Computed values

Within harmonic transition-state theory on r2SCAN+rVV10//rev-vdW-DF2, the surface step Al(CH3)2Cl* + CuCl* → Al(CH3)2Cl2* + Cu* on the Al/Cu-terminated (101) surface of θ-CuAl2 (remark: the same calculation in rev-vdW-DF2 missed its lab check on barriers; the surface itself rearranges; the path's real top is probably higher; only an estimate, as no saddle converged) is found to have a log10 of the forward rate constant in s⁻¹ (200 °C, per site at unit coverages) of 6.3, a log10 of the forward rate constant in s⁻¹ (300 °C, per site at unit coverages) of 7.3, a log10 of the forward rate constant in s⁻¹ (400 °C, per site at unit coverages) of 8.0 and a log10 of the backward rate constant in s⁻¹ (300 °C, per site at unit coverages) of 10.4.
the reaction H2* → 2 H* on Al/Ir-terminated IrAl(110) precovered with 8.8 CH3 per nm² (cell cross-section 1.02 nm^2) was studied in harmonic transition-state theory on rev-vdW-DF2 (remark: this method missed its lab check on clean surfaces' barriers; the barrier may be too low, as DFT didn't follow the whole path), where its log10 of the forward rate constant in s⁻¹ (200 °C) equals -4.2, its log10 of the forward rate constant in s⁻¹ (300 °C) equals -1.9, its log10 of the forward rate constant in s⁻¹ (400 °C) equals -0.2, its log10 of the backward rate constant in s⁻¹ (300 °C, per site at unit coverages) equals -3.8 and its log10 of the reaction probability per collision from the gas (300 °C, if the layer doesn't block it) equals -13.5.
Within harmonic transition-state theory on optB88-vdW//rev-vdW-DF2, the reaction Ni(tmeda)Cl2* + AlI3* → Ni(tmeda)Cl* + AlClI3* on Al-terminated NiAl(100) (tmeda: tetramethylethylenediamine) (remark: the same calculation in rev-vdW-DF2 missed its lab check on barriers; the barrier may be far too high, as the path may not begin at the reactant's lowest pose; only an estimate, as no saddle converged; further bonds break past the saddle) is found to have a log10 of the forward rate constant in s⁻¹ (200 °C, per site at unit coverages) of 9.1, a log10 of the forward rate constant in s⁻¹ (300 °C, per site at unit coverages) of 9.9 and a log10 of the forward rate constant in s⁻¹ (400 °C, per site at unit coverages) of 10.4.
Within harmonic transition-state theory on optB88-vdW//rev-vdW-DF2, the elementary step Mo(C6H6)* + O* -> Mo* + cyclo[CH(O)CHCHCHCHCH]* on the Mo(110) surface (remark: the same calculation in rev-vdW-DF2 missed its lab check on barriers; an adsorbate's ring lies on the surface, and has nearly left its metal; only an estimate, as no saddle converged) is found to have a log10 of the forward rate constant in s⁻¹ (200 °C, per site at unit coverages) of -8.3, a log10 of the forward rate constant in s⁻¹ (300 °C, per site at unit coverages) of -4.7 and a log10 of the forward rate constant in s⁻¹ (400 °C, per site at unit coverages) of -2.1.
the decomposition of Si2Cl6* to SiCl2SiCl3* + Cl* over Ni/Si-terminated NiSi(111) in the presence of coadsorbed CO (6.9 nm⁻²) (cell cross-section 1.16 nm^2) was studied in harmonic transition-state theory on rev-vdW-DF2 (remark: this method missed its lab check on clean surfaces' barriers; the surface itself rearranges; the barrier may be too low, as DFT didn't follow the whole path; may be too fast, as any rise to the separated fragments isn't counted), where its log10 of the forward rate constant in s⁻¹ (200 °C) equals -3.8, its log10 of the forward rate constant in s⁻¹ (300 °C) equals -0.8, its log10 of the forward rate constant in s⁻¹ (400 °C) equals 1.2 and its log10 of the reaction probability per collision from the gas (300 °C, if the layer doesn't block it) equals -13.3.
Within harmonic transition-state theory on rev-vdW-DF2, loss of the CH3N(CH2)CH2CH(CH3)O ligand from Ni(CH3N(CH2)CH2CH(CH3)O)* to the Ni(111) surface, leaving Ni* (remark: this method missed its lab check on barriers; DFT didn't follow the whole path) is found to have a log10 of the forward rate constant in s⁻¹ (200 °C) of 4.7, a log10 of the forward rate constant in s⁻¹ (300 °C) of 6.0, a log10 of the forward rate constant in s⁻¹ (400 °C) of 6.8 and a log10 of the backward rate constant in s⁻¹ (300 °C, per site at unit coverages) of 9.0.
the reaction Co(iPr-amd)2* + H* → Co(iPr-amd)* + HiPr-amd* on Co/Si-terminated CoSi(100) precovered with 10.2 H per nm² (1.56 nm² cell, HiPr-amd: N,N'-diisopropylacetamidine, iPr-amd: N,N'-diisopropylacetamidinate) was studied in harmonic transition-state theory on optB88-vdW//rev-vdW-DF2 (remark: the same calculation in rev-vdW-DF2 missed its lab check on clean surfaces' barriers; close to its periodic image, so may depend on the cell's size; the barrier may be far too high, as the path may not begin at the reactant's lowest pose; may be too fast, as any rise to the separated fragments isn't counted), where its log10 of the forward rate constant in s⁻¹ (200 °C, per site at unit coverages) equals -2.9, its log10 of the forward rate constant in s⁻¹ (300 °C, per site at unit coverages) equals 0.1 and its log10 of the forward rate constant in s⁻¹ (400 °C, per site at unit coverages) equals 2.1.
Within harmonic transition-state theory on rev-vdW-DF2, cyclo[CCCH2CH2CCCH2CH]* + O* → cyclo[CCCH2CH2CCCHCH]* + OH* on Ir(100) (remark: this method missed its lab check on barriers) is found to have a log10 of the forward rate constant in s⁻¹ (200 °C, per site at unit coverages) of 4.4, a log10 of the forward rate constant in s⁻¹ (300 °C, per site at unit coverages) of 6.0, a log10 of the forward rate constant in s⁻¹ (400 °C, per site at unit coverages) of 7.1 and a log10 of the backward rate constant in s⁻¹ (300 °C, per site at unit coverages) of 4.3.
the reaction Cu(vtms)* → Cu* + vtms* on Al/Cu-terminated η2-CuAl(001) (axes b < c < a) (vtms: vinyltrimethylsilane, SiC5H12) was studied in harmonic transition-state theory on r2SCAN+rVV10//rev-vdW-DF2 (remark: the same calculation in rev-vdW-DF2 missed its lab check on barriers; DFT didn't follow the whole path), where its log10 of the forward rate constant in s⁻¹ (200 °C) equals 6.8, its log10 of the forward rate constant in s⁻¹ (300 °C) equals 7.8, its log10 of the forward rate constant in s⁻¹ (400 °C) equals 8.4 and its log10 of the backward rate constant in s⁻¹ (300 °C, per site at unit coverages) equals 10.1.
the reaction Al(C2H5)(Cp)* → Al(Cp)* + C2H5* on Al/Ru-terminated RuAl(110) was studied in harmonic transition-state theory on RPBE//rev-vdW-DF2 (remark: an adsorbate's ring lies on the surface, and has nearly left its metal), where its log10 of the forward rate constant in s⁻¹ (200 °C) equals 4.1, its log10 of the forward rate constant in s⁻¹ (300 °C) equals 5.4, its log10 of the forward rate constant in s⁻¹ (400 °C) equals 6.4 and its log10 of the backward rate constant in s⁻¹ (300 °C, per site at unit coverages) equals 10.9.
Within harmonic transition-state theory on RPBE//rev-vdW-DF2, hfac* + O* → CF3C(O)CC(CF3)O* + OH* on Rh(100) (hfac: hexafluoroacetylacetonate) (remark: the barrier may be too low, as DFT didn't follow the whole path) is found to have a log10 of the forward rate constant in s⁻¹ (200 °C, per site at unit coverages) of 1.2, a log10 of the forward rate constant in s⁻¹ (300 °C, per site at unit coverages) of 3.2, a log10 of the forward rate constant in s⁻¹ (400 °C, per site at unit coverages) of 4.6 and a log10 of the backward rate constant in s⁻¹ (300 °C, per site at unit coverages) of 0.4.
the elementary step CHCHCH* → C2H2* + CH* on CoSi2(110) with mixed Co/Si termination was studied in harmonic transition-state theory on rev-vdW-DF2 (remark: this method missed its lab check on barriers; the barrier may be too low, as DFT didn't follow the whole path; a much lower path may exist), where its log10 of the forward rate constant in s⁻¹ (200 °C) equals -8.9, its log10 of the forward rate constant in s⁻¹ (300 °C) equals -5.0, its log10 of the forward rate constant in s⁻¹ (400 °C) equals -2.2 and its log10 of the backward rate constant in s⁻¹ (300 °C, per site at unit coverages) equals 1.2.
the reaction H2* + Cl* → HCl* + H* on Si-terminated HfSi(210) (axes b < c < a) was studied in harmonic transition-state theory on r2SCAN+rVV10//rev-vdW-DF2 (remark: the same calculation in rev-vdW-DF2 missed its lab check on barriers; freeing the products takes more than this barrier; a reactant or product has no intact minimum), where its log10 of the forward rate constant in s⁻¹ (200 °C, per site at unit coverages) equals -3.1, its log10 of the forward rate constant in s⁻¹ (300 °C, per site at unit coverages) equals -0.3 and its log10 of the forward rate constant in s⁻¹ (400 °C, per site at unit coverages) equals 1.6.
the decomposition of chemisorbed or physisorbed CHCHCHCH to surface-bound CHCHCCH and H on Hf/N-terminated HfN(100) was studied in harmonic transition-state theory on optB88-vdW//rev-vdW-DF2 (remark: the same calculation in rev-vdW-DF2 missed its lab check on barriers), where its log10 of the forward rate constant in s⁻¹ (200 °C) equals 1.0, its log10 of the forward rate constant in s⁻¹ (300 °C) equals 3.2, its log10 of the forward rate constant in s⁻¹ (400 °C) equals 4.8 and its log10 of the backward rate constant in s⁻¹ (300 °C, per site at unit coverages) equals 5.0.
Within harmonic transition-state theory on RPBE//rev-vdW-DF2, CH3CH(CH3)OH* decomposition to CH3CH(CH3)O* and H* on the (0001) face of ruthenium carrying 2.5 acetylacetonate groups per square nanometer (1.59 nm² cell, acac: acetylacetonate) (remark: the barrier may be too high, as the path starts above the reactants' lowest state; may be too fast, as any rise to the separated fragments isn't counted; the reactant is unbound in this method, so this means little) is found to have a log10 of the forward rate constant in s⁻¹ (200 °C) of 4.1, a log10 of the forward rate constant in s⁻¹ (300 °C) of 5.8 and a log10 of the forward rate constant in s⁻¹ (400 °C) of 6.9.
Within harmonic transition-state theory on r2SCAN+rVV10//rev-vdW-DF2, the decomposition of chemisorbed or physisorbed SiH2N(CH3)2 to surface-bound SiHN(CH3)2 and H on Si/Ti-terminated Ti5Si3(0001) (remark: the same calculation in rev-vdW-DF2 missed its lab check on barriers; run without spin, with rev-vdW-DF2's change with spin added; the program warned about an electronic state) is found to have a log10 of the forward rate constant in s⁻¹ (200 °C) of 7.5, a log10 of the forward rate constant in s⁻¹ (300 °C) of 8.4, a log10 of the forward rate constant in s⁻¹ (400 °C) of 9.1 and a log10 of the backward rate constant in s⁻¹ (300 °C, per site at unit coverages) of 1.9.
Zr(CH3)* dissociation to Zr(CH2)* + H* on the (110) face of Al-terminated D0₂₃ (ZrAl3-type) ZrAl3 was studied in harmonic transition-state theory on r2SCAN+rVV10//rev-vdW-DF2 (remark: the same calculation in rev-vdW-DF2 missed its lab check on barriers; the barrier may be too low, as DFT didn't follow the whole path), where its log10 of the forward rate constant in s⁻¹ (200 °C) equals 2.6, its log10 of the forward rate constant in s⁻¹ (300 °C) equals 4.1, its log10 of the forward rate constant in s⁻¹ (400 °C) equals 5.1 and its log10 of the backward rate constant in s⁻¹ (300 °C, per site at unit coverages) equals 6.9.
the reaction CH3CH2CH2CH2* → CH3CH2CH2CH* + H* on Sc/Si-terminated ScSi(010) (axes c < a < b) was studied in harmonic transition-state theory on r2SCAN+rVV10//rev-vdW-DF2 (remark: the same calculation in rev-vdW-DF2 missed its lab check on barriers), where its log10 of the forward rate constant in s⁻¹ (200 °C) equals -4.5, its log10 of the forward rate constant in s⁻¹ (300 °C) equals -1.5, its log10 of the forward rate constant in s⁻¹ (400 °C) equals 0.7 and its log10 of the backward rate constant in s⁻¹ (300 °C, per site at unit coverages) equals 4.2.
Within harmonic transition-state theory on RPBE//rev-vdW-DF2, the surface reaction CCHCH2O_ads → CCHCHO_ads + H_ads on single-crystal Pt(111) is found to have a log10 of the forward rate constant in s⁻¹ (200 °C) of 8.3, a log10 of the forward rate constant in s⁻¹ (300 °C) of 9.1, a log10 of the forward rate constant in s⁻¹ (400 °C) of 9.7 and a log10 of the backward rate constant in s⁻¹ (300 °C, per site at unit coverages) of 2.9.
the reaction SiCl3CH3* → SiCl2CH3* + Cl* on Si-terminated Mo5Si3(110) was studied in harmonic transition-state theory on RPBE//rev-vdW-DF2 (remark: the reactant is unbound in this method, so this means little), where its log10 of the forward rate constant in s⁻¹ (200 °C) equals 2.2, its log10 of the forward rate constant in s⁻¹ (300 °C) equals 3.9 and its log10 of the forward rate constant in s⁻¹ (400 °C) equals 5.1.
the reaction MoF6* → MoF5* + F* on Si-terminated Mo3Si(110) precovered with 14.8 F per nm² (1.35 nm² cell) was studied in harmonic transition-state theory on RPBE//rev-vdW-DF2 (remark: the surface itself rearranges; the layer has a lower arrangement that the search missed; the saddle has no imaginary mode on a rigid slab; the layer rearranges into a higher form than its reference, and a lower one may exist; may include a further rebuilding of the surface; the reactant is unbound in this method, so this means little), where its log10 of the forward rate constant in s⁻¹ (200 °C) equals 5.2, its log10 of the forward rate constant in s⁻¹ (300 °C) equals 6.4 and its log10 of the forward rate constant in s⁻¹ (400 °C) equals 7.3.
Within harmonic transition-state theory on optB88-vdW//rev-vdW-DF2, the reaction SiCl* → Cl* + Si* on Si-terminated tetragonal WSi2(112) precovered with 14.5 Si per nm² (cell cross-section 1.24 nm^2) (remark: the same calculation in rev-vdW-DF2 missed its lab check on clean surfaces' barriers; the surface itself rearranges; the layer rearranges into a lower form than its reference; the search may have missed a lower arrangement of the layer) is found to have a log10 of the forward rate constant in s⁻¹ (200 °C) of 2.0, a log10 of the forward rate constant in s⁻¹ (300 °C) of 3.8 and a log10 of the forward rate constant in s⁻¹ (400 °C) of 5.1.